Simulation summary

compound & symmetry & theory & result \\
\hline
tetragonal Mo1 Nb4 Ta3 & P4/mmm, tetragonal & r²SCAN & reflectance (450 nm) 54 %; reflectance (550 nm) 53 %; reflectance (633 nm) 54 %; reflectance (650 nm) 54 % \\
CaFe12B6 & R-3m & r²SCAN & quadrupole coupling size (B) 0.901 MHz; highest NQR line (B) 0.469 MHz \\